{"compound": "a-InGaZnO4 slab with 6.9 surface OH per nm²", "system": "reaction OH* + BuSH → SBu* + H2O (BuSH = butanethiol), slab cell with a surface area of 1.16 nm²", "method": "HSE06-D3(BJ)//r2SCAN+rVV10", "remark": "r2SCAN+rVV10 missed its lab check on barriers; one patch of a glass that a learned potential made; the slab has a lower form", "activation barrier from the adsorbed state [eV]": 0.31, "apparent barrier (transition state vs. separated reactants) [eV]": -0.67}